Computed values

When an N atom (bonded to 4 Ga at 1.89 to 2.01 Å; 2.8 Å from the defect's centre; 1.4 Å into the GaN from the interface at the Ga face (0001) of GaN) at an O vacancy with added F (charge 0; spin moment 1 μB; 1.0 Å into the amorphous SiO2 from the interface at the Ga face (0001) of GaN) in a stack of SiO2/GaN (polar faces) is calculated with r2SCAN ΔSCF on HSE06 geometries (remark: atoms' shifts narrowly missed their lab check; one small model of the interface; the mean of any spin-split line), the core-level N 1s binding-energy shift (relative to the same atom without the defect) is 0.18 eV.
When the aqueous conversion of [MgBr(H2O)5]⁺ (octahedral, singlet) to [MgBr(H2O)4]⁺ (trigonal bipyramidal, singlet) (balanced by liquid water) is calculated with PBE0-D3(BJ)/SMD//B3LYP-D4 with no outer waters (remark: not checked against measurements), the standard Gibbs energy change at 25 °C is 11.7 kJ/mol.
When the recoil ejection of Zn from the surface of fluorine-modified wurtzite ZnO(10-10) (formerly bare, O substituted by 2 F, 0.7 per nm²) (kick along the outward normal to the Zn atom, which has 2 Zn-O and 2 Zn-F bonds to the surface and lies 1.36 Å below the highest atom, 1.34 nm² cell at 0 K, one trajectory after a recoil of 9.324 eV, the departing fragment being the kicked atoms with any ligands that hung on them, less any that have broken away) is calculated with r2SCAN molecular dynamics, the greatest force pulling the departing fragment back is 6.10 eV/Å and the rise of the departing fragment at the greatest force is 0.60 Å.
We ran DD-r2SCAN on a substitutional Be impurity at the Zr site in monoclinic ZrO2 (P2_1/c) (net spin 1 μB at charge -1 and 0 μB at charge -2) (remark: it has rearranged away from the named sites; one charge is never the lowest (negative U)) and found that its transition level above valence band (-1/-2) is 1.36 eV and its transition level below conduction band (-1/-2) is 4.65 eV.
We ran r2SCAN with HSE06 band edges on a substitutional Ge impurity at the As site in luzonite-type AlGa3As4 (an ordered alloy, with the pure elements as reservoirs) (remark: not checked against measurements) and found that its formation energy with Fermi level in mid gap is 1.18 eV and its most stable charge with Fermi level in mid gap is -1 e.
When a defect pair of a substitutional Al impurity at the Si site and a substitutional C impurity at the Si site in β-Si3N4 (in its lowest form at each charge) is calculated with HSE06 (remark: the pair may not be bound; the supercell may bias an open shell's anisotropy; not checked against measurements), the change in formation energy at a hydrostatic volume change of -1.5% (charge -2, Fermi level at the valence band top) is 25 meV, the change in formation energy at a hydrostatic volume change of +1.5% (charge -2, Fermi level at the valence band top) is -36 meV, the change in formation energy at -2% biaxial strain in the (001) plane (charge -2, Fermi level at the valence band top) is -317 meV, the change in formation energy at +2% biaxial strain in the (001) plane (charge -2, Fermi level at the valence band top) is 203 meV, the change in formation energy at -1% strain under uniaxial stress along [100] in the most favourable orientation (charge -2, Fermi level at the valence band top) is -83 meV and the change in formation energy at +1% strain under uniaxial stress along [100] in the most favourable orientation (charge -2, Fermi level at the valence band top) is -5 meV.
When interstitial Co in the core of the full 60° dislocation of cubic Si (Fd-3m) (Burgers vector 1/2⟨110⟩, line along ⟨110⟩, glide plane (111), core structure: glide set, with a 5/7 ring and its core atoms paired along the line, one defect per 15.4 Å of line) is calculated with r2SCAN (remark: not checked against measurements), the transition level above the bulk valence band (+1/0, in the bulk) is 0.55 eV.
When (10-10) cleavage of hexagonal Cd (P6_3/mmc) (cut between atomic planes 1.71 Å apart, reconstructed in a cell of 2.96 × 11.61 Å) is calculated with r2SCAN+rVV10 on r2SCAN geometries (remark: not checked against measurements; may depend on the slab's thickness), the relaxed work of separation (both faces together, for the lowest structure found in r2SCAN) is 1.55 J/m².
When a substitutional Cr impurity at the Si site in zinc-blende SiGe (an ordered alloy, charge -1, spin 3/2, about C3v symmetry, nucleus: Si with 4 Ge at 2.37 to 2.41 Å, 3.87 Å from the atom with the most spin, mean of 3 alike) is calculated with HSE06 (remark: may be spin-contaminated; the isotropic part lacks core polarization), the principal ²⁹Si hyperfine value (smallest in size) is -3.08 MHz, the principal ²⁹Si hyperfine value (middle in size) is -3.88 MHz and the principal ²⁹Si hyperfine value (largest in size) is -4.15 MHz.
When (Si2O)≡Si• + S near the interface of HfO2/SiO2 on Si(001) (0.6 Å into the Si from interface 1, the upper (001) face of Si against SiO2) is calculated with r2SCAN (remark: one site in one model; one charge is only metastable; a lower structure may be missing; the passivant also bonds to other atoms; a nearby site is lower; a lower state of another sort isn't counted; its rebonding leaves an atom further out short of a bond; the same calculation in HSE06 missed its lab check), the transition level above valence band of Si (+1/0) is -0.75 eV.
We ran LAK ΔSCF on r2SCAN geometries on a Zn atom (neighbours O at 1.95, 1.96, 1.99 and 1.99 Å; nearest metal Zn at 2.91 Å) in amorphous In-Zn mixed oxide with a molar In-to-Zn ratio of 1:2 (defect-free, quenched sample 7) (remark: not checked against measurements; a learned potential made the glass) and found that its core-level Zn 2p binding-energy shift (relative to its element's mean in the defect-free film) is -0.17 eV.
We ran HSE06 on Pb on Zn's site in zinc-blende ZnS (F-43m) (net spin 0 μB at charge +2 and 1 μB at charge +1) (remark: such barriers missed their lab check, and real ones can be far lower) and found that its classical capture barrier from the configuration-coordinate curves (electron capture at charge +2) is 1.80 eV, its Marcus capture barrier (electron capture at charge +2) is 2.08 eV, its classical capture barrier from the configuration-coordinate curves (hole capture at charge +1) is 0.01 eV and its Marcus capture barrier (hole capture at charge +1) is 0.00 eV.
We ran r2SCAN on amorphous indium gallium oxide (2:1 In:Ga) with one O replaced by F (at an O site originally bonded to Ga at 1.84 Å, In at 2.11 Å, In at 2.20 Å) (remark: a learned potential made the glass; not checked against measurements; one site in one model) and found that its Fermi level, counted upwards from the conduction band minimum, at which the ion takes two electrons and parts into a neutral O vacancy and a distant ion (charge +1) is 1.12 eV.
When an In atom (bonded to 6 O at 2.12 to 2.26 Å) in a-In2O3 (defect-free, quenched sample 6) is calculated with r2SCAN (remark: such values missed their lab check, which had only other elements; a learned potential made the glass), the quadrupole coupling C_Q of ¹¹⁵In is 169 MHz and the field-gradient asymmetry η is 0.52.
We ran LAK on r2SCAN geometries on an In atom (with a share of the trapped electrons; neighbours O at 2.04, 2.13, 2.16 and 2.38 Å; nearest metal In at 2.83 Å; 2.45 Å from the defect) at interstitial H (charge -1; as a hydroxyl; nearest metals In at 2.4 Å, Zn at 2.5 Å, In at 2.7 Å, In at 2.9 Å and In at 2.9 Å) in amorphous In-Zn mixed oxide with a molar In-to-Zn ratio of 5:1 (remark: such values missed their lab check, which had only other elements; a learned potential made the glass; it may ionize in a larger cell; metals trap two of the electrons, and in HSE06 such forms are almost never as stable as charge +1; the sign means little, as η is near 1) and found that its quadrupole coupling C_Q of ¹¹⁵In is 194 MHz and its field-gradient asymmetry η is 0.94.
When a substitutional Pd impurity at the In site in tetragonal AlInP2 (P-4m2) (with the pure elements as reservoirs) is calculated with HSE06 (remark: a hybrid suits this metal reservoir poorly; not checked against measurements), the formation energy with Fermi level in mid gap is 1.58 eV, the most stable charge with Fermi level in mid gap is -1 e, the formation energy with Fermi level at valence band top (charge +1) is 1.54 eV, the formation energy with Fermi level at valence band top (charge 0) is 1.84 eV, the formation energy with Fermi level at valence band top (charge -1) is 2.71 eV and the formation energy with Fermi level at valence band top (charge -2) is 4.23 eV.